N_O + F near the interface of amorphous HfO₂ on amorphous In₂O₃, 0.6 Å into the a-In₂O₃ from interface 1 by HSE06 hybrid DFT (remark: one site in one model; one charge is only metastable; the glass itself may hold the carrier; the defect moves or rebonds away from this site; includes a wider rearrangement of the stack; an unsure charge correction; its depth differs with its charge; this method missed its lab check) → E_t − E_v (+3/+2), a-In₂O₃ 2.94 eV